crystal & symmetry & system & functional & remark & result \\
\hline
Mn & P4132 & (111) surface, ending in Mn over 3 Mn and, on the other side, ending in 3 Mn over 3 Mn and 3 Mn & r²SCAN & - & γ$_{avg}$ 1.90 J m-2; average of the principal surface stresses (mean of both faces, tension positive) 0.9 N/m \\
triclinic BaF$_7$P & P-1 & sodium substitutional on barium (Na$_{Ba}$) & r²SCAN with HSE06 band edges & further charges may be stable & luminescence band width at 300 K for capture of an electron by the defect with charge 0 1.02 eV \\
SnP2O3Cl8 & P-1 & (100) surface, ending in Cl over Cl and Cl & r²SCAN+rVV10 & - & specific surface energy 0.10 J m-2 \\
α-quartz O$_2$Si & P3$_2$21 & arsenic substitutional on oxygen (As$_{O}$) & r²SCAN with HSE06 band edges & further charges may be stable & no. of unpaired electrons for defect charge +3 0.00; no. of unpaired electrons for defect charge +2 1; no. of unpaired electrons for defect charge +1 0.00; no. of unpaired electrons for defect charge 0 1; no. of unpaired electrons for defect charge -1 0.00 \\
hexagonal AsPRb$_2$Zn$_2$ & P-6m2 & missing rubidium atom (V$_{Rb}$), in the growth regime where the defect forms most readily & r²SCAN+rVV10 with HSE06 band edges & - & E$_f$(q = 0, E$_F$ = E$_{VBM}$) 1.11 eV; E$_f$(q = -1, E$_F$ = E$_{VBM}$) 1.16 eV \\
(100) cubic AsIn$_4$Sb$_3$ surface & P-43m & outermost layer half a plane of SbAs, subsurface 2 In & r²SCAN+rVV10 & - & isotropic surface stress f (tensile positive) 0.8 N/m \\
cubic Dy$_4$Ga$_{12}$Pd & Im-3m & neutral missing dysprosium atom (V$_{Dy}$), in the dysprosium-rich limit & r²SCAN & - & E$_{form}$ 3.19 eV \\
rhombohedral Ba$_2$C$_6$CaN$_6$O$_6$ & R-3 & lithium substitutional on calcium (Li$_{Ca}$), chemical potentials set by the host's decomposition products & r²SCAN with HSE06 band edges & further charges may be stable & E$_f$(q = 0, E$_F$ = E$_{VBM}$) 2.97 eV; E$_f$(q = -1, E$_F$ = E$_{VBM}$) 4.13 eV \\
La2NBr2F & Ibam & F vacancy & DD-RSH-CAM & - & charge-state transition level (0/1+) referenced to the VBM 2.81 eV; donor ionization energy (0/1+) 1.75 eV; acceptor ionization energy (1-/0) 3.80 eV; charge-state transition level (1-/0) under the CBM 0.75 eV \\
YTe2 & P4/nmm & - & r²SCAN+rVV10 & - & cell volume per atom 28.9 Å^3/atom \\
CuNbTe2 & P21/m & (10-1) surface, ending in 2 Te over Nb & r²SCAN & - & specific surface energy 0.20 J m-2 \\
(001) tetragonal GeS$_2$ surface & P4$_2$/nmc & outermost layer S, subsurface Ge, from the bulk band edges & r²SCAN+rVV10 & - & ionisation energy 5.96 eV \\
Ba6NiPd & P-31c & (10-11) surface, ending in half a plane of Ni over Ba & r²SCAN & - & specific surface energy 0.40 J m-2 \\
tetragonal GeP$_4$SiZn$_2$ & I-4 & carbon substitutional on phosphorus (C$_{P}$) & HSE06 & - & acceptor ionization energy (1-/0) 0.04 eV; charge-state transition level (1-/0) under the CBM 1.85 eV \\
monoclinic Ag$_2$GeHgS$_4$ & Pc & missing germanium atom (V$_{Ge}$) & r²SCAN with HSE06 band edges & further charges may be stable & charge-state transition level (0/2+) referenced to the VBM 0.86 eV; charge-state transition level (0/2+) under the CBM 0.67 eV; charge-state transition level (2-/0) referenced to the VBM 1.04 eV; charge-state transition level (2-/0) under the CBM 0.49 eV \\
BaRh2GeP & I4mm & (103) surface, ending in Rh over Ge & r²SCAN & - & WF 3.73 eV \\